- single Cr atom on freestanding pristine monolayer 1T-TiS2: RPBE on r²SCAN+rVV10 geometries (remark: not checked against measurements; assumes that the spin changes freely) permeation barrier across the sheet, referenced to the landing site 1.84 eV
- one Sc atom on free-standing monolayer 1H-WSe2 with one W vacancy: HSE06+rVV10 on r²SCAN+rVV10 geometries (remark: not checked against measurements; a trap on the path costs more to leave; from below, a trap on the path costs more to leave; leaving the opening costs more; this method shows no barrier at that structure) through-sheet diffusion barrier from above, starting at the landing site -0.06 eV, through-sheet diffusion barrier from below, starting at the landing site -0.06 eV
- one Au atom on suspended single-layer 1H-WS2 with a vacancy cluster of one W plus three nearest-neighbour S atoms, cut from the top face: rev-vdW-DF2 on r²SCAN+rVV10 geometries (remark: not checked against measurements; from below, a trap on the path costs more to leave; leaving the opening costs more) through-sheet diffusion barrier from above, starting at the landing site 0.41 eV, through-sheet diffusion barrier from below, starting at the landing site 0.32 eV
- one Sb atom on free-standing monolayer 1H-WS2 with two S vacancies, one in each face and as close as they can be: RPBE on r²SCAN+rVV10 geometries (remark: not checked against measurements) permeation barrier across the sheet, referenced to the landing site 4.97 eV
- Hf adatom on free-standing 1L 1H-WS2 with one top-face S atom exchanged for O: rev-vdW-DF2 on r²SCAN+rVV10 geometries (remark: not checked against measurements) through-sheet diffusion barrier from above, starting at the landing site 3.83 eV, through-sheet diffusion barrier from below, starting at the landing site 2.32 eV
- one Cu atom on a free-standing graphene monolayer with a divacancy and 4 substitutional O at its rim: r²SCAN+rVV10 (remark: not checked against measurements) permeation barrier across the sheet, referenced to the landing site 0.55 eV
- one Ir atom on free-standing monolayer 1T-HfSe2 with one Se vacancy in the upper face: r²SCAN+rVV10 (remark: not checked against measurements; may not be converged; leaving the opening costs more) through-sheet diffusion barrier from above, starting at the landing site 1.57 eV, through-sheet diffusion barrier from below, starting at the landing site 0.95 eV
- one Ta atom on free-standing monolayer 1H-NbS2 with two S vacancies, one in each face and as close as they can be: RPBE on rev-vdW-DF2 geometries (remark: not checked against measurements; a trap on the path costs more to leave) permeation barrier across the sheet, referenced to the landing site 1.28 eV
- single Cs atom on S-deficient freestanding monolayer 1H-WS2, one S atom removed from the top surface: RPBE on r²SCAN+rVV10 geometries (remark: not checked against measurements) through-sheet diffusion barrier from above, starting at the landing site 13.69 eV, through-sheet diffusion barrier from below, starting at the landing site 13.39 eV
- one Hf atom on free-standing monolayer h-BN with a six-atom hole (one ring) whose 6 rim atoms each carry one H: rev-vdW-DF2 on r²SCAN+rVV10 geometries (remark: not checked against measurements; a trap on the path costs more to leave; assumes that the spin changes freely) permeation barrier across the sheet, referenced to the landing site 0.38 eV
- one Cu atom on free-standing pristine monolayer h-BN, at 6% biaxial tension: r²SCAN+rVV10 (remark: not checked against measurements) permeation barrier across the sheet, referenced to the landing site 3.78 eV
- Pb adatom on a free-standing 1H-WS2 monolayer with two neighbouring V_S2 column vacancies, top and bottom S missing in each: RPBE on r²SCAN+rVV10 geometries (remark: not checked against measurements) permeation barrier across the sheet, referenced to the landing site 5.02 eV
- one platinum atom on a suspended hexagonal BN single layer containing a double vacancy: rev-vdW-DF2 on r²SCAN+rVV10 geometries (remark: not checked against measurements; assumes that the spin changes freely; leaving the opening costs more) permeation barrier across the sheet, referenced to the landing site 0.26 eV
- one Pb atom on free-standing monolayer 1H-MoS2 with one Mo vacancy: rev-vdW-DF2 on r²SCAN+rVV10 geometries (remark: not checked against measurements; assumes that the spin changes freely; leaving the opening costs more) permeation barrier across the sheet, referenced to the landing site 1.23 eV
- Pt adatom on porous free-standing graphene lacking one six-atom ring, the 6 dangling-bond edge atoms each capped by one F: rev-vdW-DF2 on r²SCAN+rVV10 geometries (remark: not checked against measurements; a trap on the path costs more to leave) permeation barrier across the sheet, referenced to the landing site 1.94 eV
- isolated Hf atom on unsupported graphene with a 21.8° tilt GB made up of five- and seven-membered rings: RPBE on r²SCAN+rVV10 geometries (remark: not checked against measurements; assumes that the spin changes freely) permeation barrier across the sheet, referenced to the landing site 3.82 eV
- Fe adatom on free-standing N-doped monovacancy graphene, with the 3 atoms around the C vacancy replaced by N: r²SCAN+rVV10 (remark: not checked against measurements; leaving the opening costs more) permeation barrier across the sheet, referenced to the landing site 1.61 eV
- one Y atom on a defect-free, freestanding hexagonal SiO2 bilayer: r²SCAN+rVV10 (remark: not checked against measurements; the path didn't fully converge; a trap on the path costs more to leave) permeation barrier across the sheet, referenced to the landing site 1.34 eV
- single manganese adatom on suspended monolayer MoSe2 (1H polytype) without defects: HSE06+rVV10 on r²SCAN+rVV10 geometries (remark: not checked against measurements; assumes that the spin changes freely) permeation barrier across the sheet, referenced to the landing site 1.53 eV
- one Ag atom on free-standing pristine monolayer MoS2 in the 1H phase, under 4% biaxial tension: HSE06+rVV10 on r²SCAN+rVV10 geometries (remark: not checked against measurements) permeation barrier across the sheet, referenced to the landing site 3.12 eV
- one Li atom on suspended single-layer 1H-WS2 with a vacancy cluster of one W plus three nearest-neighbour S atoms, cut from the top face: r²SCAN+rVV10 (remark: not checked against measurements; leaving the opening costs more) through-sheet diffusion barrier from above, starting at the landing site 0.29 eV, through-sheet diffusion barrier from below, starting at the landing site 0.34 eV
- one iron atom on a suspended hexagonal BN single layer with a four-atom nanopore centred on a missing N site, its three neighbours also missing: HSE06+rVV10 on r²SCAN+rVV10 geometries (remark: not checked against measurements; leaving the opening costs more) permeation barrier across the sheet, referenced to the landing site 0.07 eV
- one Y atom on free-standing monolayer 1H-MoS2 with O in place of both S atoms of one column: r²SCAN+rVV10 (remark: not checked against measurements) permeation barrier across the sheet, referenced to the landing site 4.16 eV
- single Sb atom on free-standing ML 1T-HfSe2 with a top-bottom Se vacancy pair at the shortest possible separation: HSE06+rVV10 on r²SCAN+rVV10 geometries (remark: not checked against measurements; may not be converged; the empty opening is metastable; leaving the opening costs more) permeation barrier across the sheet, referenced to the landing site 1.77 eV